r2SCAN+rVV10 run on (101̄)-oriented InBi₂S₄Cl surface in C2/m, #12, terminated by S over S and Bi, from the bulk band edges finished: electron affinity χ = 4.90 eV
DFT-HSE06 run on (101)-oriented GaCuGeTe₄ surface in I4̄, #82, terminated by Te over Cu, from the bulk band edges finished: electron affinity χ = 4.78 eV
DFT-HSE06 run on (100)-oriented FeB₂F₈ surface in C2/m, #12, terminated by a half-occupied layer of F over B, a half-occupied layer of F and 2 F, from the bulk band edges finished: electron affinity χ = 4.54 eV
DFT-HSE06 run on (100)-oriented wurtzite-derived Mg₂PN₃ surface, terminated by Mg over N, from the bulk band edges finished: electron affinity χ = -0.77 eV
DFT-HSE06 run on (211)-oriented ZrHfO₄ surface in P4/nbm, #125, terminated by O (out of HfZrO₂) over a half-occupied layer of O, a half-occupied layer of O, HfZrO (out of HfZrO₂) and HfZrO₂, from the bulk band edges finished: electron affinity χ = 3.58 eV
r2SCAN+rVV10 run on (100)-oriented BiSeBr surface in Pnma, #62, terminated by Se over Bi, from the bulk band edges finished: electron affinity χ = 3.98 eV
r2SCAN+rVV10 run on (100)-oriented SnGeTe₂ surface in Pnma, #62, terminated by 2 Te over Sn, from the bulk band edges finished: electron affinity χ = 4.35 eV
DFT-HSE06 run on (101)-oriented Bi₄Ba₈OF₂ surface in I4/mmm, #139, terminated by Ba over Bi, Ba and F, from the bulk band edges finished: electron affinity χ = 1.64 eV